With HISS, we obtain for the Ga(Ge) defect in rutile germanium dioxide (space group P4₂/mnm) (spin-polarized, total moment 1 μB at charge state 0 and 0 μB at charge state -1) (remark: this method missed its lab check) a transition level above valence band (0/-1) of 0.86 eV and a transition level below conduction band (0/-1) of 4.18 eV.

Calculations on the reaction SnH4(g) + H* → SnH3* + H2(g) (exchange with a surface group; the two bonds swap partners) at a surface Sn atom next to Ge on hydrogen-covered germanium (001) 2×1 surface (surface cell area 2.56 nm²) with r2SCAN+rVV10 (remark: not checked against measurements) yield an activation barrier (from the adsorbed state) of 1.21 eV, a transition-state energy (relative to the separated reactants) of 0.97 eV, a reverse barrier (from the adsorbed products) of 1.84 eV and an overall barrier (largest rise from any state to a later one, desorption included) of 1.21 eV.